Computed values

yttrium iridium bromide (Y<sub>6</sub>IrBr<sub>10</sub>) [P-1] was studied in r²SCAN+rVV10, where its net magnetic moment μ equals 0.06 μB per atom.

Cs<sub>2</sub>Y<sub>7</sub>CBr<sub>18</sub> [R-3] was studied in r²SCAN+rVV10, where its net magnetic moment μ equals 0.04 μB per atom.

Within DFT-r2SCAN, sodium ytterbium tantalum oxide (NaYb<sub>2</sub>TaO<sub>6</sub>) [Pmn2<sub>1</sub>] is found to have a net magnetic moment μ of 0.20 μB per atom.

Mn(AsF6)2 [I-42d] was studied in r²SCAN+U, where its net magnetic moment μ equals 0.00 μB per atom.

zirconium vanadium palladium arsenide (ZrV<sub>2</sub>Pd<sub>4</sub>As<sub>4</sub>) [Pm] was studied in DFT-r2SCAN, where its net magnetic moment μ equals 0.00 μB per atom.

Sc<sub>10</sub>Sb<sub>3</sub>Te<sub>3</sub> [P-62m] was studied in DFT-r2SCAN, where its net magnetic moment μ equals 0.00 μB per atom.

thallium nickel technetium oxide (TlNiTc<sub>2</sub>O<sub>8</sub>) [C2/m] was studied in r²SCAN+U, where its net magnetic moment μ equals 0.08 μB per atom.

Within r²SCAN+rVV10, cesium silver plutonium chloride (Cs<sub>3</sub>Ag<sub>2</sub>PuCl<sub>8</sub>) [C2/m] is found to have a net magnetic moment μ of 0.36 μB per atom.

potassium copper cobalt oxide (KCuCo<sub>3</sub>O<sub>8</sub>) [C2/m] was studied in r²SCAN+U, where its net magnetic moment μ equals 0.08 μB per atom.

Within DFT-r2SCAN, Rb3ScNp2O9 [P-3m1] is found to have a net magnetic moment μ of 0.00 μB per atom.

indium hafnium ruthenium oxide (InHfRuO<sub>6</sub>) [P4<sub>2</sub>nm] was studied in DFT-r2SCAN, where its net magnetic moment μ equals 0.00 μB per atom.

Within DFT-r2SCAN, the La-Ga-Al compound La<sub>3</sub>Ga<sub>3</sub>Al<sub>2</sub> [Cmcm] is found to have a net magnetic moment μ of 0.00 μB per atom.

Within DFT-r2SCAN, lanthanum gallium germanide (La<sub>2</sub>Ga<sub>2</sub>Ge) [Cmcm] is found to have a net magnetic moment μ of 0.00 μB per atom.

Ce2YNi2Si2 [R-3m] was studied in DFT-r2SCAN, where its net magnetic moment μ equals 0.15 μB per atom.

the Co-Rh compound CoRh<sub>2</sub> [P4/nmm] was studied in DFT-r2SCAN, where its net magnetic moment μ equals 0.85 μB per atom.

tantalum iron carbide (Ta<sub>4</sub>FeC<sub>2</sub>) [Cmcm] was studied in DFT-r2SCAN, where its net magnetic moment μ equals 0.20 μB per atom.